DFT results

V₃Ni₂CuCa₂O₁₂ in P2₁/c, temperature: 300, mass of: Cu, mass: 107.9 by Boltzmann equation in r2SCAN+U, with Cu's mass set to 107.9 (remark: without scattering by spins) -> lattice thermal conductivity along b at 300 K by the Boltzmann equation in r2SCAN+U, with one element's mass changed 1.67 W/(m K), lattice thermal conductivity along c at 300 K by the Boltzmann equation in r2SCAN+U, with one element's mass changed 2.04 W/(m K)
HgFe2O4 in Fd-3m, temperature: 300, grain: 50, mass of: Hg, mass: 112.4 by Boltzmann equation in r2SCAN+U, with Hg's mass set to 112.4 (remark: without scattering by spins) -> lattice thermal conductivity along b at 300 K by the Boltzmann equation in r2SCAN+U, with one element's mass changed 4.06 W/(m K), lattice thermal conductivity along c at 300 K by the Boltzmann equation in r2SCAN+U, with one element's mass changed 4.06 W/(m K), mean lattice thermal conductivity in grains of 50 nm at 300 K by the Boltzmann equation in r2SCAN+U, with one element's mass changed 2.79 W/(m K)
trirutile VTa₂O₆, temperature: 300, grain: 50, mass of: Ta, mass: 51.0 by Boltzmann equation in r2SCAN+U, with Ta's mass set to 51 (remark: without scattering by spins) -> lattice thermal conductivity along b at 300 K by the Boltzmann equation in r2SCAN+U, with one element's mass changed 11.30 W/(m K), lattice thermal conductivity along c at 300 K by the Boltzmann equation in r2SCAN+U, with one element's mass changed 10.73 W/(m K), mean lattice thermal conductivity in grains of 50 nm at 300 K by the Boltzmann equation in r2SCAN+U, with one element's mass changed 6.15 W/(m K)
copper zinc oxide CuZn₄O₅ in I4̄, temperature: 300, mass of: Cu, mass: 20.0 by Boltzmann equation in r2SCAN+U, with Cu's mass set to 20 (remark: without scattering by spins) -> lattice thermal conductivity along b at 300 K by the Boltzmann equation in r2SCAN+U, with one element's mass changed 4.43 W/(m K), lattice thermal conductivity along c at 300 K by the Boltzmann equation in r2SCAN+U, with one element's mass changed 5.62 W/(m K)
K3MoO4 in P21/c, temperature: 300, mass of: K, mass: 85.5 by Boltzmann equation in r2SCAN+U, with K's mass set to 85.5 (remark: without scattering by spins) -> lattice thermal conductivity along b at 300 K by the Boltzmann equation in r2SCAN+U, with one element's mass changed 0.72 W/(m K), lattice thermal conductivity along c at 300 K by the Boltzmann equation in r2SCAN+U, with one element's mass changed 0.54 W/(m K)
Cu3MoO6 in Pa-3, temperature: 300, mass of: Mo, mass: 183.8 by Boltzmann equation in r2SCAN+U, with Mo's mass set to 183.8 (remark: without scattering by spins) -> lattice thermal conductivity along b at 300 K by the Boltzmann equation in r2SCAN+U, with one element's mass changed 1.46 W/(m K), lattice thermal conductivity along c at 300 K by the Boltzmann equation in r2SCAN+U, with one element's mass changed 1.46 W/(m K)
cesium nickel molybdenum oxide Cs₂Ni₂Mo₃O₁₂ in P2₁3, temperature: 300, mass of: Cs, mass: 23.0 by Boltzmann equation in r2SCAN+U, with Cs's mass set to 23 (remark: without scattering by spins) -> lattice thermal conductivity along b at 300 K by the Boltzmann equation in r2SCAN+U, with one element's mass changed 1.02 W/(m K), lattice thermal conductivity along c at 300 K by the Boltzmann equation in r2SCAN+U, with one element's mass changed 1.02 W/(m K)
copper palladium oxide CuPdO₂ in Pmna, temperature: 300, mass of: Pd, mass: 195.0 by Boltzmann equation in r2SCAN+U, with Pd's mass set to 195 (remark: without scattering by spins) -> lattice thermal conductivity along b at 300 K by the Boltzmann equation in r2SCAN+U, with one element's mass changed 45.68 W/(m K), lattice thermal conductivity along c at 300 K by the Boltzmann equation in r2SCAN+U, with one element's mass changed 51.77 W/(m K)
AlMoO3 in R3c, temperature: 300, mass of: Al, mass: 96.0 by Boltzmann equation in r2SCAN+U, with Al's mass set to 96 (remark: without scattering by spins) -> lattice thermal conductivity along b at 300 K by the Boltzmann equation in r2SCAN+U, with one element's mass changed 11.25 W/(m K), lattice thermal conductivity along c at 300 K by the Boltzmann equation in r2SCAN+U, with one element's mass changed 12.91 W/(m K)
silver manganese oxide Ag₄Mn₃O₈ in P4₁2₁2, temperature: 300, mass of: Ag, mass: 9.0 by Boltzmann equation in r2SCAN+U, with Ag's mass set to 9 (remark: without scattering by spins) -> lattice thermal conductivity along b at 300 K by the Boltzmann equation in r2SCAN+U, with one element's mass changed 2.79 W/(m K), lattice thermal conductivity along c at 300 K by the Boltzmann equation in r2SCAN+U, with one element's mass changed 2.36 W/(m K)
AlCrB₂O₆ in R3̄, temperature: 300, mass of: Al, mass: 52.0 by Boltzmann equation in r2SCAN+U, with Al's mass set to 52 (remark: without scattering by spins) -> lattice thermal conductivity along b at 300 K by the Boltzmann equation in r2SCAN+U, with one element's mass changed 36.13 W/(m K), lattice thermal conductivity along c at 300 K by the Boltzmann equation in r2SCAN+U, with one element's mass changed 31.44 W/(m K)
Ni₂SiO₄ spinel, temperature: 300, mass of: Ni, mass: 42.8 by Boltzmann equation in r2SCAN+U, with Ni's mass set to 42.8 (remark: without scattering by spins) -> lattice thermal conductivity along b at 300 K by the Boltzmann equation in r2SCAN+U, with one element's mass changed 29.52 W/(m K), lattice thermal conductivity along c at 300 K by the Boltzmann equation in r2SCAN+U, with one element's mass changed 29.52 W/(m K)
barium lutetium manganese oxide BaLu₂MnO₅ in Pnma, temperature: 300, mass of: Ba, mass: 300.0 by Boltzmann equation in r2SCAN+U, with Ba's mass set to 300 (remark: without scattering by spins) -> lattice thermal conductivity along b at 300 K by the Boltzmann equation in r2SCAN+U, with one element's mass changed 3.19 W/(m K), lattice thermal conductivity along c at 300 K by the Boltzmann equation in r2SCAN+U, with one element's mass changed 2.62 W/(m K)
Bi₃Ni₂MnO₁₅P₃ in P1̄, temperature: 300, mass of: Bi, mass: 55.0 by Boltzmann equation in r2SCAN+U, with Bi's mass set to 55 (remark: without scattering by spins) -> lattice thermal conductivity along b at 300 K by the Boltzmann equation in r2SCAN+U, with one element's mass changed 3.54 W/(m K), lattice thermal conductivity along c at 300 K by the Boltzmann equation in r2SCAN+U, with one element's mass changed 3.80 W/(m K)